Calculated properties

compound  space group  case  theory  remark  result
bare (100)-oriented ZrN surface  -  ordered monolayer of the amine C4H11N (R-NH2 → RNH2*, R = butyl), grafting density 3.18 molecules/nm², 1 per simulation cell  optB88-vdW on rev-vdW-DF2 geometries  not checked against measurements  ΔE_rxn per molecule (vs uncoated surface + gas, negative if favourable) -1.48 eV
unpassivated Ge(111)-2×2 surface with germanium adatoms  -  neutral In atom on Ge's site, surface cell area 1.66 nm²  r2SCAN+rVV10  -  mean length of the In atom's bonds to the host (in an adatom's place) 2.84 Å; mean length of the In atom's bonds to the host (in the top atomic layer (a site that bears an adatom)) 2.71 Å; average In bond length to host neighbours at a threefold surface-layer site 2.60 Å; mean distance from In in the second atomic layer to its bonded host neighbours 2.62 Å; bond length averaged over all bonds from a third-atomic-layer In atom to the host lattice 2.60 Å; mean distance from indium in the sixth atomic layer to its bonded host neighbours 2.56 Å
hydroxylated β-Ga2O3(010), with 5.8 terminal OH and 5.8 bridging OH per nm²  -  reaction O-H* + MgCp2 → O-Mg(C5H5)* + CpH (first ligand exchange), 1.37 nm² cell  r2SCAN+rVV10  this method missed its lab check on barriers; a higher saddle may lie on the way; the path ends above the lowest product, and the step's own rise may be far lower  E_a,overall incl. desorption (largest energy increase from any state to a later one) 0.75 eV
GaN  P63mc  cleavage through a sheet of Sc on Ga sites in the (10-10) plane, wurtzite structure, 1.51 Sc per nm² or 1 per 4 primitive cells of the plane, neutral cell, cut between atomic planes 1.84 Å apart, with Ga and N outermost on both sides  r2SCAN+rVV10 on r2SCAN geometries  not checked against measurements  change in work of separation per Sc solute atom vs. the undoped crystal, without surface relaxation -0.54 eV; peak cohesive stress in unrelaxed cleavage, approximated by the stress at r2SCAN's peak-stress opening 37.0 GPa; relative change in maximum cleavage stress with respect to the pristine crystal, estimated at the separation where the r²SCAN traction peaks -4.0 %